Calculated properties

Calculations on an interstitial H atom close to the interface between SiO2 and 4H-SiC(11-20) (1.5 Å into the 4H-SiC from interface 1, bonded to 1 C + 1 Si at charge +1, bonded to 2 Si at charge -1) with HSE06 (remark: one site in one model; shallow levels aren't counted) yield an equilibrium defect charge at EF − EV = 0, referenced to the 4H-SiC valence band of 1 e and a q at EF = E_CBM (4H-SiC) of -1 e. Calculations on an interstitial C atom close to the interface between Al2O3 and 4H-SiC(0001) (5.4 Å into the 4H-SiC from interface 2, the C face, (000-1), of 4H-SiC against Al2O3, bonded to 1 C + 2 Si at charge +2, bonded to 4 Si at charge -2) with HISS (remark: one site in one model; shallow levels aren't counted; the defect moves or rebonds away from this site; its depth differs with its charge) yield an equilibrium defect charge at EF − EV = 0, referenced to the 4H-SiC valence band of 2 e and a q at EF = E_CBM (4H-SiC) of -2 e.